Simulation summary

compound	space group	case	method	remark	result
MoSi2	I4/mmm, no. 139	vacancy-mediated Mn diffusion, on Mo's site, paired with a vacancy of Mo	PBEsol on r2SCAN geometries	not checked against measurements; an upper bound; a lower path may be missing; activation energies built on it missed their lab check	migration barrier within the (001) plane 6.20 eV; highest transition-state energy among the impurity hops, referenced to the ground-state impurity–vacancy complex 4.90 eV
rutile GeO2	P42/mnm	V migration by the interstitial mechanism, path: the lowest for long-range travel along one line, charge +2	PBEsol	not checked against measurements	migration energy barrier 1.07 eV; activation volume for migration (positive when the barrier increases with pressure) 6.5 Å3
WN	Pm-3m	La migration by the interstitial mechanism	RPBE on r2SCAN geometries	not checked against measurements; a lower resting form isn't counted; a structure wasn't relaxed in its final electronic state; a lower path may be missing	3D migration barrier 5.31 eV; formation energy of the highest transition state for La migration, referenced to bulk La 9.14 eV
diffusion of the pair of substitutional W and a vacancy on Cu sites along the (211) twin boundary in θ-CuAl2	-	-	PBEsol	not checked against measurements; the defect's lowest form includes an antisite, and might come apart; a path might leave an antisite behind; may depend on the cell's width; a lower path may exist	migration barrier Em, [01-1] direction 1.75 eV; migration activation energy in-plane, at right angles to [01-1] 1.75 eV; lowest-direction migration energy relative to bulk 0.90 eV; migration barrier in the easiest direction minus the bulk's, plus the segregation energy -0.28 eV
diffusion of the pair of substitutional Cl and a vacancy on Si sites in bulk C11b WSi2	-	-	r2SCAN	not checked against measurements	activation energy for migration 1.56 eV
VN	P-6m2, no. 187	vacancy-mediated Ir diffusion, on V's site, paired with a vacancy of V	r2SCAN	not checked against measurements; activation energies built on it missed their lab check	activation energy for migration in the [001] direction 3.04 eV; upper bound on the barrier to 3D long-range migration, Em 3.30 eV; highest transition-state energy among the impurity hops, referenced to the ground-state impurity–vacancy complex 0.88 eV
TaSi2	P6222, no. 180	vacancy-mediated Sc diffusion, on Ta's site, paired with a vacancy of Ta	optB86b-vdW on r2SCAN geometries	not checked against measurements; an upper bound; activation energies built on it missed their lab check	activation energy for migration in the [001] direction 5.55 eV; upper bound on the barrier to 3D long-range migration, Em 5.57 eV; highest transition-state energy among the impurity hops, referenced to the ground-state impurity–vacancy complex 5.55 eV
MoP	P-6m2	Mg migration by the vacancy mechanism, on Mo's site, paired with a vacancy of Mo	RPBE on r2SCAN geometries	not checked against measurements; a structure wasn't relaxed in its final electronic state; a saddle isn't fully relaxed; activation energies built on it missed their lab check	migration barrier within the (001) plane 3.77 eV; upper bound on the barrier to 3D long-range migration, Em 5.16 eV; highest transition-state energy among the impurity hops, referenced to the ground-state impurity–vacancy complex 0.94 eV
diffusion of the pair of substitutional Cl and a vacancy on Ni sites in bulk NiAl	-	-	PBEsol	the same calculation in r2SCAN missed its lab check	activation energy for migration 2.79 eV
HfB2	P6/mmm, no. 191	migration of the Cr interstitial	r2SCAN	not checked against measurements	migration barrier within the (001) plane 1.76 eV; 3D migration barrier 1.91 eV; relative energy of the true interstitial configuration, referenced to the most stable configuration with the atom on a host site 0.96 eV; interstitial migration energy Em along a path that never takes a substitutional site 0.80 eV
RhAl	Pm-3m	Mn migration by the vacancy mechanism, on Rh's site, paired with a vacancy of Rh	r2SCAN	not checked against measurements; an upper bound; activation energies built on it missed their lab check	3D migration barrier 3.39 eV; highest transition-state energy among the impurity hops, referenced to the ground-state impurity–vacancy complex 2.32 eV
TaC	Fm-3m	Fe migration by the vacancy mechanism, on Ta's site, paired with a vacancy of Ta	r2SCAN	not checked against measurements; activation energies built on it missed their lab check	3D migration barrier 4.38 eV; highest transition-state energy among the impurity hops, referenced to the ground-state impurity–vacancy complex 1.61 eV
diffusion of the pair of substitutional W and a vacancy on Si sites along the (110) twin boundary in MnP-type NiSi	-	-	RPBE	not checked against measurements; a path might leave an antisite behind; may depend on the cell's width	migration barrier Em, [001] direction 1.42 eV; migration barrier Em, [1-10] direction 1.42 eV; lowest-direction migration energy relative to bulk 0.26 eV; migration barrier in the easiest direction minus the bulk's, plus the segregation energy -1.40 eV
NbN	P-6m2, no. 187	vacancy-mediated Re diffusion, on Nb's site, paired with a vacancy of Nb	PBEsol on r2SCAN geometries	not checked against measurements; activation energies built on it missed their lab check	activation energy for migration in the [001] direction 3.19 eV; upper bound on the barrier to 3D long-range migration, Em 3.44 eV; highest transition-state energy among the impurity hops, referenced to the ground-state impurity–vacancy complex 1.48 eV
TaN	P-62m, no. 189	vacancy-mediated Zn diffusion, on Ta's site, paired with a vacancy of Ta	PBEsol on r2SCAN geometries	not checked against measurements; activation energies built on it missed their lab check	migration barrier within the (001) plane 4.22 eV; upper bound on the barrier to 3D long-range migration, Em 4.99 eV; highest transition-state energy among the impurity hops, referenced to the ground-state impurity–vacancy complex 4.22 eV
rock-salt ZrN	Fm-3m, no. 225	diffusion of N-site F via N vacancies, path: the lowest for long-range travel	r2SCAN	not checked against measurements	migration energy barrier 2.50 eV; activation volume for migration (positive when the barrier increases with pressure) 6.4 Å3; lowest slope of migration energy vs. tensile biaxial strain in the (001) plane among hop orientations -236 meV/%; highest slope of migration energy vs. tensile biaxial strain in the (001) plane among hop orientations -101 meV/%; min. dE_m/dε over orientations (uniaxial stress ∥ [100], tensile ε > 0) -120 meV/%; maximum strain derivative of the migration barrier over orientations, uniaxial stress along [100] (tensile strain positive) -8 meV/%
TiN	Fm-3m, no. 225	migration of the Sn interstitial	r2SCAN	not checked against measurements	3D migration barrier 1.75 eV; formation energy of the highest transition state for Sn migration, referenced to bulk Sn 17.02 eV; relative energy of the true interstitial configuration, referenced to the most stable configuration with the atom on a host site 0.47 eV; interstitial migration energy Em along a path that never takes a substitutional site 1.28 eV
ZrB2	P6/mmm	Cd migration by the vacancy mechanism, on Zr's site, paired with a vacancy of Zr	r2SCAN	not checked against measurements; activation energies built on it missed their lab check	migration barrier within the (001) plane 5.01 eV; upper bound on the barrier to 3D long-range migration, Em 8.47 eV; highest transition-state energy among the impurity hops, referenced to the ground-state impurity–vacancy complex 0.77 eV
Rh	Fm-3m, no. 225	vacancy-mediated Cd diffusion, on Rh's site, paired with a vacancy of Rh	RPBE on r2SCAN geometries	not checked against measurements	3D migration barrier 1.71 eV; highest transition-state energy among the impurity hops, referenced to the ground-state impurity–vacancy complex 0.78 eV; impurity–vacancy binding energy (positive if attractive) 0.28 eV
AlIr	Pm-3m, no. 221	vacancy-mediated Fe diffusion, on Ir's site, paired with a vacancy of Ir	RPBE on r2SCAN geometries	not checked against measurements; an upper bound; activation energies built on it missed their lab check	3D migration barrier 4.33 eV; highest transition-state energy among the impurity hops, referenced to the ground-state impurity–vacancy complex 3.06 eV
Ta5N6	P63/mcm, no. 193	migration of the Zn interstitial	r2SCAN	not checked against measurements; the ideal crystal is unstable in this method; a lower path may be missing; may be a little too low, as the path may rely on the cell's periodic images	migration barrier within the (001) plane 3.78 eV; upper bound on the barrier to 3D long-range migration, Em 8.22 eV; formation energy of the highest transition state for Zn migration, referenced to bulk Zn 6.22 eV
Hf	P63/mmc, no. 194	migration of the Mn interstitial	optB86b-vdW on r2SCAN geometries	not checked against measurements; activation energies built on it missed their lab check	activation energy for migration in the [001] direction 0.16 eV; 3D migration barrier 0.37 eV
RhSi	Pnma, no. 62	migration of the Ir interstitial, axes b < a < c	PBEsol on r2SCAN geometries	not checked against measurements	activation energy for migration in the [010] direction 1.25 eV; 3D migration barrier 2.52 eV; formation energy of the highest transition state for Ir migration, referenced to bulk Ir 4.31 eV; relative energy of the true interstitial configuration, referenced to the most stable configuration with the atom on a host site 0.32 eV; interstitial migration energy Em along a path that never takes a substitutional site 1.96 eV
MoN	Pnma	Cd migration by the vacancy mechanism, on Mo's site, paired with a vacancy of Mo, axes b < c < a	optB86b-vdW on r2SCAN geometries	not checked against measurements; the perfect host can distort, which makes this less sure; a structure wasn't relaxed in its final electronic state; activation energies built on it missed their lab check	activation energy for migration in the [010] direction 3.29 eV; upper estimate of the hopping barrier for two-dimensional migration within the (100) plane 3.41 eV; upper bound on the barrier to 3D long-range migration, Em 3.72 eV; highest transition-state energy among the impurity hops, referenced to the ground-state impurity–vacancy complex 0.36 eV